Simulation summary

Formula, Space group, Functional, Lowest optical vibration at Γ [cm⁻¹]
Mn1 O3 V1, "Cc, No. 9", r2SCAN+U, 151
Al7 O23 P5, "C2, No. 5", r2SCAN, 41
Cu1 Mg1 O4 Ti1, "Imma, No. 74", r2SCAN+U, 65
gadolinium oxide, "C2/m, No. 12", r2SCAN, 41